crystal & symmetry & case & theory & remark & result \\
\hline
Ag2Gd & I4/mmm & (001)-oriented surface, d_slab = 13.9 Å & DFT-HSE06 & - & magnetic moment 2.48 μB/atom \\
ZnIr2Hf & Fm-3m & Ga atom occupying a Zn lattice site, sublattice concentration 1/8 & DFT-HSE06 & doubtful & density of states within about 0.4 eV of the Fermi level 0.269 states/eV per atom \\
Cu2Ag3 & P4mm & - & DFT (LDA) & doubtful: it includes the strain energy of another functional's geometry & formation energy 0.06 eV/atom \\
Nb7AlB6 & P-1 & far pair & r²SCAN+D3(BJ) & doubtful: it includes the strain energy of another functional's geometry & interaction energy of the pair (negative for attraction) -0.285 eV \\